DFT results

| crystal | space group | system | method | remark | result |
|---|---|---|---|---|---|
| K4Bi2O5 | P-1 | - | a photodiode's simulation (drift-diffusion, with HSE06's gap and AMSET on r2SCAN's bands) | - | bandwidth (BW) as a photodiode 0.15 GHz; bandwidth-efficiency product (BEP) 0.15 GHz; photodiode saturation current density 9.7 A/cm²; QE at 248 nm 100 % |
| Zn$_{3}$TeSe$_{2}$ | Cc | wavelength: 580, thickness: 500, diameter: 5, bias: 0, gap: G0W0, bands: semilocal | a photodiode's simulation (drift-diffusion, with G0W0's gap and AMSET on r2SCAN's bands) | for evenly absorbed light, since the calculation absorbs none | bandwidth (BW) as a photodiode 20.82 GHz; photodiode saturation current density 5224.4 A/cm² |
| Ba3Sc2O5I2 | I4/mmm | - | a photodiode's simulation (drift-diffusion, with HSE06's gap and AMSET on r2SCAN's bands) | - | bandwidth (BW) as a photodiode 1.58 GHz; bandwidth-efficiency product (BEP) 1.58 GHz; photodiode saturation current density 188.9 A/cm²; QE at 193 nm 100 % |
| Ga$_{6}$Se$_{7}$ | P2$_{1}$/m | wavelength: 570, thickness: 1500, diameter: 20, bias: 2, gap: HSE06, bands: hse06 | a photodiode's simulation (drift-diffusion, with HSE06's gap and carriers and r2SCAN's spectrum) | - | bandwidth (BW) as a photodiode 2.02 GHz; QE at 570 nm 99 %; bandwidth-efficiency product (BEP) 2.01 GHz; photodiode saturation current density 304.1 A/cm² |